Calculated properties

PET-OMAD-S (machine-learned potential) gives the hafnium titanium oxide HfTi3O8 [Immm, orthorhombic] (+0.75% uniaxial strain parallel to [010]) a ΔE vs. the undeformed cell of 0.692 meV per atom and a σ (uniaxial, tension positive) of 2.755 GPa.
PET-OMat-S (machine-learned potential) gives intermetallic In5Sn [C2/m, monoclinic] (biaxially strained by +1.5% in the (010) plane, cell otherwise fixed) a ΔE vs. the undeformed cell of 3.164 meV per atom and an avg. in-plane stress (+ = tension) of 1.153 GPa.
SevenNet-0 (machine-learned potential) predicts that alpha-tungsten monoboride [I4_1/amd, tetragonal] (-3% uniaxial strain parallel to [110]) has a ΔE vs. the undeformed cell of 3.009 meV per atom and a σ (uniaxial, tension positive) of -3.387 GPa.
PET-OMat-S (machine-learned potential) gives GeSi7 [P-43m, cubic] (biaxially strained by -2.25% in the (001) plane, cell otherwise fixed) a ΔE vs. the undeformed cell of 13.43 meV per atom and an avg. in-plane stress (+ = tension) of -4.811 GPa.
rigid-ion Morse (force field) predicts that ZrTiO4 [I-4m2] (+2% biaxial strain in the (001) plane, other dimensions held) has a ΔE vs. the undeformed cell of 15.76 meV per atom and an avg. in-plane stress (+ = tension) of 9.219 GPa.
PBE+D3(BJ) gives the vanadium tungsten molybdenum sulfide V2WMoS8 [Pmm2, orthorhombic] (+1.5% (010) biaxial strain) a ΔE vs. the undeformed cell of 5.322 meV per atom and an avg. in-plane stress (+ = tension) of 3.547 GPa.
PET-MAD-S 1.6 (machine-learned potential) predicts that B2NP [R3m, rhombohedral] (biaxially strained by +2% in the (0001) plane, cell otherwise fixed) has a ΔE vs. the undeformed cell of 11.22 meV per atom and an avg. in-plane stress (+ = tension) of 9.763 GPa.
PBE gives intermetallic Ag2CdSn [P3m1, trigonal] (+3% (10-10) biaxial strain) (remark: doubtful) a ΔE vs. the undeformed cell of 1.069 meV per atom.
PBE predicts that Ni6GaSn [P-6m2] (+3.6% biaxial strain in the (0001) plane) has a ΔE vs. the undeformed cell of 25.34 meV per atom and an avg. in-plane stress (+ = tension) of 8.848 GPa.
r2SCAN predicts that GeSiO4 [P321, trigonal] (-0.8% (0001) biaxial strain) has a ΔE vs. the undeformed cell of 0.760 meV per atom and an avg. in-plane stress (+ = tension) of -0.546 GPa.
MACE-MPA-0 (machine-learned potential) predicts that an atomically thin sheet of NbSeTe (in-plane εxx = εyy = +1%) has a ΔE vs. the undeformed cell of 2.168 meV per atom and a mean in-plane 2D stress (positive = tensile) of 0.935 N/m.
PET-OMat-S (machine-learned potential) predicts that Hf2TiSiO8 [I-4m2, tetragonal] (+1.2% uniaxial strain parallel to [110]) has a ΔE vs. the undeformed cell of 0.781 meV per atom and a σ (uniaxial, tension positive) of 1.774 GPa.